Computed values

| Formula | Space group | Case | Method | Remark | Result |
|---|---|---|---|---|---|
| the gas-phase ligand exchange SiH2I2 + SiH(CH3)3 → SiH3I + SiI(CH3)3 | - | - | transition-state theory with Eckart tunneling on ωB97M-V//ωB97X-D3(BJ) | not checked against measurements; part of the path wasn't followed, so the barrier may be higher | log10 of the rate constant in cm³ molecule⁻¹ s⁻¹ (100 °C, high-pressure limit) -33.6; log10 of the rate constant in cm³ molecule⁻¹ s⁻¹ (200 °C, high-pressure limit) -29.6; log10 of the rate constant in cm³ molecule⁻¹ s⁻¹ (300 °C, high-pressure limit) -26.9; log10 of the rate constant in cm³ molecule⁻¹ s⁻¹ (400 °C, high-pressure limit) -25.0 |
| amorphous oxide with a metal composition of In:Ga:Zn = 1:3:6 | - | Ga atom (bonded to 4 O; 2.81 Å from the defect) at an O vacancy holding one H (charge -1; as H on metal; the missing O was bonded to 1 Ga and 3 Zn; nearest metals Zn at 1.5 Å, Ga at 1.7 Å, Zn at 2.0 Å, Zn at 2.3 Å and Ga at 3.5 Å) | LAK on r²SCAN geometries | such values missed their lab check; a learned potential made the glass; metals trap two of the electrons, and in HSE06 such forms are almost never as stable as charge +1 | quadrupole coupling C_Q of ⁷¹Ga 13.2 MHz |
| amorphous oxide with a metal composition of In:Ga:Zn = 5:1:6 | - | In atom (bonded to 5 O; 2.98 Å from the defect) at interstitial H (charge +1; as a hydroxyl; nearest metals Zn at 2.4 Å, Zn at 2.4 Å, In at 2.6 Å, Ga at 2.7 Å and In at 2.9 Å) | LAK on r²SCAN geometries | such values missed their lab check, which had only other elements; a learned potential made the glass | quadrupole coupling C_Q of ¹¹⁵In 197 MHz |
| isolated Al(ads) at step B (triangular microfacet) of Re(0001) | - | - | transition-state theory on r²SCAN+rVV10 | this method missed its lab check on barriers | rate per path of descending the step by a hop (25 °C) 16000 s⁻¹; rate per path of descending the step by a hop (100 °C) 780000 s⁻¹; rate per path of descending the step by a hop (250 °C) 6.6e+07 s⁻¹; rate per path of descending the step by a hop (400 °C) 7.8e+08 s⁻¹ |
| rearranged form of amorphous SiO2 with F | - | one impact of a neutral 5 eV Cl atom, incident along the normal, on a line that passes 0.56 Å from F 1.4 Å below the top and 0.92 Å from Si 2.3 Å below the top, slab at 0 K | r²SCAN molecular dynamics | not checked against measurements; one trajectory, not a mean; a learned potential made the glass | exit angle of the reflected Cl (from the normal) 9 degrees; scattering angle of the reflected Cl (from its incident direction) 171 degrees |
| Si–N bond cleavage by H2O, aided by H₂PO₄⁻(aq), in the SiF₃-N(SiH₃)₂ cluster model of silicon nitride | - | 1 M etchant, 3 more waters treated explicitly, associative channel | r²SCAN-D4/SMD//B3LYP-D4 | this method missed its lab check; another of the molecules may react from a side branch more easily; another path, with a much lower barrier, may be taken instead; ωB97M-V's Si-N barriers are far below those from measured etch rates | Gibbs energy barrier at 25 °C (largest rise from the reactants or any minimum reached first) 38.7 kJ/mol |
| gas-phase ligand exchange Nb((CH3)3CN)(N(CH3)2)3 + BCl3 → Nb((CH3)3CN)(N(CH3)2)2Cl + BCl2N(CH3)2 | - | - | ωB97X-D3(BJ) | - | transition-state entropy at 298 K and 1 bar (relative to the separated reactants, singlet path, step 2 of 2) -205.4 J/(mol K); zero-point contribution to the transition-state enthalpy (relative to the separated reactants, singlet path, step 2 of 2) 12.2 kJ/mol |
| amorphous In-Ga oxide (In:Ga = 2:1) | - | O atom (neighbours Ga at 1.86 Å (which has 5 O), Ga at 1.87 Å (6 O), In at 2.15 Å (6 O)), defect-free, quenched sample 4, 1 eV broadening, energy scale calibrated to ZnO's measured peak | r²SCAN with half a core hole | not checked against measurements; a learned potential made the glass | peak cross-section of the O K-edge absorption (1st of 2 peaks) 0.96 Mb; peak cross-section of the O K-edge absorption (2nd of 2 peaks) 1.02 Mb |
| Si_Hf point defect close to the interface of amorphous HfO₂ on amorphous InGaZnO₄ | - | 2.6 angstroms inside the HfO₂ (amorphous) from interface 1 | DFT (r2SCAN) | one site in one model; shallow levels aren't counted; includes a wider rearrangement of the stack | stable charge with the Fermi level at the VBM of amorphous InGaZnO4 2 e; stable charge with the Fermi level at the CBM of amorphous InGaZnO4 0.00 e |
| short-circuited TiN(111)/Al₀.₆₇Sc₀.₃₃N(0001)/TiN(111) capacitor with a wurtzite film and Ti-terminated electrodes | - | 8 cation planes thick, ordered alloy with zigzag chains of the rarer cation, rock-salt TiN strained to fit the film, abrupt single-domain model, with Hf in place of all the outermost cations at its top interface, polarized away from the top interface, planes counted from the interface that the polarization points away from | r²SCAN+rVV10 | not checked against measurements; the electrode is strained by up to 5.6% | out-of-plane polar cation-anion offset in cation plane 1 1.06 Å; out-of-plane polar cation-anion offset in cation plane 2 0.56 Å; out-of-plane polar cation-anion offset in cation plane 3 0.54 Å; out-of-plane polar cation-anion offset in cation plane 4 0.53 Å; out-of-plane polar cation-anion offset in cation plane 5 0.54 Å; out-of-plane polar cation-anion offset in cation plane 6 0.54 Å |
| m-hafnium oxide | - | Si-for-Hf substitution neighboring a C-for-O substitution (SiHf–CO), O site with 4 Hf ligands, mean bond length 2.20 Å, net spin moment 0 μB when the charge is 0 and 1 μB when it is -1 | DD-r²SCAN | it has rearranged away from the named sites; one charge is never the lowest (negative U); a lower electronic state was found; one vibration describes it poorly; the host also self-traps holes; such values missed their lab check | emission width at 0 K (hole capture at charge -1) 0.49 eV |
| divanadium nitride | P3̄1m | Sn-for-vanadium substitution (Sn_V) | DFT (r2SCAN) | - | Bader charge of Sn 0.23 e; magnetic moment of Sn 0 μB; relaxation volume 8.4 Å³; shortest Sn-N distance 2.20 Å; shortest Sn-V distance 2.69 Å |
| intermediate in the aqueous oxidation of the Si-Ge bond of Si(GeH₃)(OH)₂-GeH₃ (a cluster model of SiGe) by HO₂⁻ | - | 6 further explicit waters, etchant at 1 mol/L, multistep oxidation; at this point: adduct | B3LYP-D4/C-PCM | - | Si-Ge distance (bond to the leaving group) 2.438 Å |
| O vacancy near the a-Al₂O₃/monolayer-WSe₂ interface | - | 1.7 Å into the amorphous Al2O3 from interface 1, total charge 0, reaction: the O vacancy + H2 → 2 H on its cations | HSE06+D3(BJ) | one path at one site in one model; an end point may not be fully relaxed; may include a change elsewhere in the stack; not checked against measurements | forward barrier 1.05 eV; reverse barrier 1.77 eV; reaction energy (final less initial state) -0.72 eV |
| zinc-blende BP | F-43m | Y on B's site, neutral, Y relaxed off the site | r²SCAN + T-matrix | not checked against measurements | lowest resonant phonon-scattering frequency (sharp or broad, from the scattering phase shifts) 2.6 THz |
| amorphous In-Ga-Zn oxide (In:Ga:Zn = 1:4:1) | - | O atom (bonded to 1 In and 2 Ga at 1.82 to 2.10 Å), defect-free, quenched sample 7 | HSE06 on r²SCAN geometries | such values missed their lab check; a learned potential made the glass | quadrupole coupling C_Q of ¹⁷O 5.03 MHz |